First-principles data

Within PBE, Ga₂NP [P-4m2, tetragonal] (uniaxial strain ∥ [100]: -1.2%) is found to have a lowest optical phonon frequency at Γ (imaginary shown as negative) of 126.2 1/cm. InSc₂BN₄ [Cm, monoclinic] ((010)-plane biaxial strain: +0.75%) was studied in PBEsol, where its lowest optical phonon frequency at Γ (imaginary shown as negative) equals -453.5 1/cm.